First-principles data

Task: estimate the r2SCAN result for SnPbGe2 (space group Pmn21).
Answer: DOS within ~0.4 eV of E_F 0.100 states/eV per atom and energy relative to the Pmc21 ordering 0.871 meV per atom

Task: estimate the r2SCAN result for monoclinic Cr3PtAu4 (space group #10) (+1.2% strain applied along the [100] axis).
Answer: DOS within ~0.4 eV of E_F 0.521 states/eV per atom, maximum local spin moment 3.834 μ_B, E_strain 0.834 meV per atom and uniaxial stress (+ tensile, − compressive) 1.654 GPa

Task: estimate the HISS+SOC result for tetragonal TaPt2Al2Ge (space group #139).
Answer: DOS within ~0.4 eV of E_F 0.297 states/eV per atom

Q: What does BEEF-vdW give for triclinic Ta2Sb2SO (space group #2)?
A: The DOS within ~0.4 eV of E_F is 0.468 states/eV per atom.

Q: What does PBEsol give for orthorhombic Sn4SbAs2 (space group #42)?
A: The DOS within ~0.4 eV of E_F is 0.362 states/eV per atom.

Q: What does v2-sregTM give for hexagonal YRu3AlSn (space group #194)?
A: The DOS within ~0.4 eV of E_F is 1.108 states/eV per atom.

Q: What does vdW-DF2 give for orthorhombic Au7Cu2In2 (space group #71)?
A: The DOS within ~0.4 eV of E_F is 0.306 states/eV per atom.

Task: estimate the r2SCAN result for monoclinic MoWPt4Si6 (space group #6) (-3% biaxial strain parallel to (001)).
Answer: DOS within ~0.4 eV of E_F 0.206 states/eV per atom, E_strain 36.26 meV per atom and mean in-plane normal stress in the tension-positive convention -13.38 GPa

Task: estimate the PBEsol result for Bi2Ir2O7 (space group Fd-3m) (-1.5% biaxial strain in the (111) plane).
Answer: DOS within ~0.4 eV of E_F 0.332 states/eV per atom, E_strain 6.366 meV per atom and mean in-plane normal stress in the tension-positive convention -5.320 GPa

Task: estimate the r²SCAN+SOC result for tetragonal ScCoC (space group #131) (↑↓↑↓ spin stacking of (110) planes).
Answer: DOS within ~0.4 eV of E_F 0.449 states/eV per atom and maximum absolute site-resolved orbital moment m_orb 0.039 μ_B

Q: What does PBEsol give for AgRu2Al3In (space group Amm2) (+1.2% biaxial strain in the (001) plane)?
A: The DOS within ~0.4 eV of E_F is 0.435 states/eV per atom, the E_strain is 2.269 meV per atom and the mean in-plane normal stress in the tension-positive convention is 2.080 GPa.

Q: What does PBEsol give for orthorhombic Sc2Pd2Ge3 (space group #63)?
A: The DOS within ~0.4 eV of E_F is 0.456 states/eV per atom.

Task: estimate the r2SCAN result for rhombohedral Re3PtS4Te4 (space group #160).
Answer: DOS within ~0.4 eV of E_F 0.393 states/eV per atom

Task: estimate the LDA result for trigonal ZrW4Se10 (space group #164).
Answer: DOS within ~0.4 eV of E_F 0.458 states/eV per atom

Q: What does PBEsol give for tetragonal Sc2Pd11AuIn2 (space group #139)?
A: The DOS within ~0.4 eV of E_F is 0.626 states/eV per atom.

Task: estimate the HSE06 result for tetragonal ZrV2WN2 (space group #99).
Answer: DOS within ~0.4 eV of E_F 0.380 states/eV per atom

Q: What does r2SCAN give for NbTiW4CN5 (space group Pm)?
A: The DOS within ~0.4 eV of E_F is 0.305 states/eV per atom.

Q: What does MGGAC give for monoclinic Zr2WTiTe8 (space group #12) (-4.5% biaxial strain parallel to (100))?
A: The DOS within ~0.4 eV of E_F is 0.498 states/eV per atom.

Task: estimate the rev-vdW-DF2 result for rhombohedral TiSn2Te6 (space group #148) (R3 ordering, 33% unlike pairs).
Answer: DOS within ~0.4 eV of E_F 0.591 states/eV per atom and E − E(R-3 order, 67% unlike pairs) 1.318 meV per atom

Q: What does r2SCAN give for PtNi5Al6 (space group Cmmm)?
A: The DOS within ~0.4 eV of E_F is 0.414 states/eV per atom.

Task: estimate the r2SCAN result for tetragonal Sc3Co2Zn (space group #123) (in the ferromagnetic phase).
Answer: DOS within ~0.4 eV of E_F 0.508 states/eV per atom, spin polarisation near the Fermi level 17.43 % and maximum local spin moment 1.254 μ_B

Q: What does HSE12s give for orthorhombic NiPdIn2 (space group #47) (Pmmm-ordered)?
A: The DOS within ~0.4 eV of E_F is 0.285 states/eV per atom.

Q: What does r2SCAN give for monoclinic Ba2InTe4 (space group #11) (+1% biaxial strain parallel to (001))?
A: The DOS within ~0.4 eV of E_F is 0.082 states/eV per atom, the E_strain is 1.134 meV per atom and the mean in-plane normal stress in the tension-positive convention is 0.508 GPa.

Task: estimate the r2SCAN result for hexagonal SiW2AlC2 (space group #194).
Answer: DOS within ~0.4 eV of E_F 0.397 states/eV per atom